compound  space group  system  method  result  experiment
La4F  P-43m  no spin  r²SCAN  theoretical density 5.38 g/cm3; crystal binding energy relative to isolated atoms 4.35 eV per atom; Fermi-level density of states 1.318 per eV per atom  -
ErAgSn  P6_3mc, No. 186  -  r²SCAN  theoretical density 9.40 g/cm3; signed distance to the hull of all other phases (positive above) -89 meV/atom; Fermi-level density of states 0.12 per eV per atom  -
Pd5InSi  P4/mmm, No. 123  -  r²SCAN  theoretical density 10.23 g/cm3; signed distance to the hull of all other phases (positive above) -18 meV/atom; crystal binding energy relative to isolated atoms 4.55 eV per atom; Fermi-level density of states 0.27 per eV per atom  -
YMg7Ni16O32  I-42m, No. 121  -  r2SCAN+U  theoretical density 4.98 g/cm3; signed distance to the hull of all other phases (positive above) 65 meV/atom; Fermi-level density of states 0.17 per eV per atom  -
cobaltous carbonate  R-3c, No. 167  -  r2SCAN+U  theoretical density 4.22 g/cm3; signed distance to the hull of all other phases (positive above) -152 meV/atom  density = 4.13 g/cm³ (sphaerocobaltite)
Ca3HoPd4  Im-3m, No. 229  -  r²SCAN  theoretical density 6.99 g/cm3; signed distance to the hull of all other phases (positive above) 21 meV/atom; Fermi-level density of states 0.30 per eV per atom  -
ThIr2Si2  I4/mmm, No. 139  -  r²SCAN  theoretical density 13.03 g/cm3; signed distance to the hull of all other phases (positive above) 37 meV/atom; crystal binding energy relative to isolated atoms 7.03 eV per atom; Fermi-level density of states 0.35 per eV per atom  -
Ba2SiTe4  P21/m  -  r2SCAN+rVV10  theoretical density 5.20 g/cm3; signed distance to the hull of all other phases (positive above) 3 meV/atom; crystal binding energy relative to isolated atoms 4.04 eV per atom  density = 5.22 g/cm³ (monoclinic)